{"compound": "Sc3PtIn3Ge2", "space_group": "P-62m", "method": "r²SCAN", "free-carrier plasma energy without interband screening [eV]": 3.14, "lowest principal unscreened plasma frequency [eV]": 2.69, "lowest plasmon energy [eV]": 14.11, "solar absorptance of an opaque sample [%]": 48, "luminous transmittance of a 10 nm thick film [%]": 20, "hyperbolic window width [eV]": 0.00}
{"compound": "InCr5Se8", "space_group": "Cm", "method": "r²SCAN", "Curie temp. [K]": 159, "molecular-field ordering temperature [K]": 273, "Weiss constant θ [K]": 248, "bandwidth of the spin-wave dispersion [meV]": 82, "spin-wave stiffness coefficient [meV Å²]": 84, "exchange stiffness coefficient [pJ/m]": 1.6}
{"compound": "Li2SnSiS4", "space_group": "Cm", "method": "r²SCAN", "electron effective mass in a direction tilted 9 degrees from the c axis [mₑ]": 0.33, "conduction-band effective mass along b [mₑ]": 1.1, "effective mass of electrons at an angle of 9° to the normal of the (100) plane [mₑ]": 2.3}
{"compound": "MgTiRh4Zn2", "space_group": "P4/mmm", "method": "r²SCAN", "formation energy per atom [eV per atom]": -0.7}
{"compound": "Ag2CdIBr3", "space_group": "P1", "method": "r2SCAN+rVV10", "principal EFG component Vzz at the Cd site [×10²¹ V/m²]": -1.25, "ηQ(Cd)": 0.69, "principal EFG component Vzz at the I site [×10²¹ V/m²]": 19.5, "ηQ(I)": 0.80, "abs(CQ) for I [MHz]": 324, "frequency of the uppermost I NQR line [MHz]": 88.6}
{"compound": "Na3SmBr6", "space_group": "R-3", "method": "r2SCAN+rVV10", "remark": "4f levels left out", "linear pressure coefficient of Eg [meV/GPa]": -21.8, "calculated band-gap deformation potential dE_g/d ln V [eV]": 0.39, "calculated aV (lowest direct gap) [eV]": -0.08, "bulk modulus under hydrostatic loading [GPa]": 18.1}
{"compound": "S", "space_group": "P212121", "experiment": "S (native sulfur, Fddd): band gap = 2.6 eV (approximate)", "method": "HSE06", "calculated direct gap Eg^dir [eV]": 2.59, "calculated fundamental gap including spin–orbit effects [eV]": 2.54}
{"compound": "Hf2ZrNiIr2Al3", "space_group": "Amm2", "method": "r²SCAN", "electronic density of states N(EF) with SO coupling [per eV per atom]": 0.43, "E_coh with spin-orbit coupling [eV per atom]": 5.99}